At the DFT (r2SCAN) level, Cs$_{4}$K$_{2}$CuSi$_{2}$O$_{8}$ in P4$_{2}$/mnm shows a pressure dependence ∂ν$_{i}$/∂P of the highest-frequency vibration of 7.9 cm-1/GPa, a Grüneisen constant of the highest-frequency vibration of 0.34, a min. Grüneisen γ (modes ≥ 50 cm-1) of -0.7 and a K$_{0}$ of 41 GPa.